Computed values

S incorporated on the O sublattice (site 4 of 4) in monoclinic BaPbZr2O6 in Cm (1-in-18 replacement) was studied in HSE06 hybrid DFT, where its calculated largest energy gap near the Fermi level equals 4.489 eV and its calculated energy separation between the highest filled and lowest empty states equals 4.489 eV.
triclinic Ga8Te3SeS4 in P1 was studied in HSE06+D3(BJ), where its calculated largest energy gap near the Fermi level equals 1.708 eV and its calculated energy separation between the highest filled and lowest empty states equals 1.708 eV.